Crystal & Space group & System & Theory & Remark & e²qQ/h for ⁶⁹Ga [MHz] & Atomic spin population (Voronoi partitioning) [electrons] \\
\hline
GaN & - & complex of N-site F and N-site F, charge +1, spin 1/2, about C1 symmetry, nucleus: Ga with 1 F at 1.88 Å, 2 N at 1.92 to 1.93 Å and 1 Ga at 2.51 Å, 3.19 Å from the atom with the most spin & DD-PBE0 on HSE06 geometries & this charge is never the stable one & 47.8 & 0.159 \\
β-Ga2O3 & C2/m, no. 12 & O-site Se, charge +1, spin 1/2, on the O site with 3 Ga at a mean 1.91 Å, about C1 symmetry, nucleus: Ga with 4 O at 1.82 to 1.88 Å, 2.99 Å from the atom with the most spin & r2SCAN on HSE06 geometries & this charge is never the stable one & 16.6 & -0.002 \\